Calculated properties

rVV10 run on AgNCO (P21/m), Re substituting for Ag, 1 in 8 finished: calculated E_LUMO − E_HOMO = 0.527 eV
BEEF-vdW run on ordered InP0.5As0.25Sb0.25 (Pm), neutral phosphorus vacancy (site 4 of 4), 32-atom supercell finished: calculated E_LUMO − E_HOMO = 0.000 eV
HSE06 run on SnBi4S7 (P-3m1), P substituting for S (site 2 of 4), 1 in 21 finished: calculated E_LUMO − E_HOMO = 0.361 eV, net spin magnetization integrated over the cell = 1 Bohr magnetons, maximum local spin moment = 0.202 Bohr magnetons
DD-RSH-CAM run on CuAsO4 (I-4), silver on the copper site, site fraction 1/4 finished: calculated E_LUMO − E_HOMO = 3.564 eV
r²SCAN+D3(BJ)-ATM run on Hg5BeTe6 (Cm), silver on the mercury site (site 1 of 3), site fraction 1/15 finished: calculated E_LUMO − E_HOMO = 0.000 eV
HSE06 run on FeLiO3 (R-3), neutral hydrogen interstitial, 40-atom supercell finished: calculated E_LUMO − E_HOMO = 1.998 eV, net spin magnetization integrated over the cell = 1 Bohr magnetons, maximum local spin moment = 2.780 Bohr magnetons
HISS run on ordered W0.75Mo0.25S1.25Te0.75 (P3m1) finished: calculated E_LUMO − E_HOMO = 0.042 eV
LDA run on ordered Cd0.25Zn0.75Te (R3m), neutral cadmium antisite on the tellurium site (site 4 of 4), 32-atom supercell finished: calculated E_LUMO − E_HOMO = 0.072 eV
PBEsol run on Al2In5Sb7 (Cm) finished: calculated E_LUMO − E_HOMO = 0.037 eV
HSEsol run on AuAgCs2Te2 (P-6m2) finished: calculated E_LUMO − E_HOMO = 0.157 eV
PBEsol run on kesterite copper zinc tin selenide (I-4), lithium on the copper site (site 1 of 2), site fraction 1/8 finished: calculated E_LUMO − E_HOMO = 0.015 eV
HSE06 run on MoWZrS6, neutral molybdenum antisite on the sulfur site (next to 2 Mo and 1 W) in a sheet, 27-atom supercell finished: calculated E_LUMO − E_HOMO = 0.294 eV
M08-HX run on SrRu2O6 (P-31m), Ir substituting for Ru, 1 in 6 (remark: doubtful) finished: calculated E_LUMO − E_HOMO = 0.000 eV
RS-DDH run on GaInZnSe3Te (P1), neutral gallium antisite on the tellurium site, 35-atom supercell finished: calculated E_LUMO − E_HOMO = 0.877 eV, net spin magnetization integrated over the cell = 1 Bohr magnetons, maximum local spin moment = 0.158 Bohr magnetons
HSE06 run on ordered Cs1.5Li1.5As (R-3m), lead on the lithium site, site fraction 1/12 finished: calculated E_LUMO − E_HOMO = 0.858 eV, net spin magnetization integrated over the cell = 1 Bohr magnetons, maximum local spin moment = 0.193 Bohr magnetons
HSE06 run on Na2BeGeSe4 (I-4), neutral Se-on-Na antisite (site 2 of 2), 32-atom cell finished: calculated E_LUMO − E_HOMO = 0.000 eV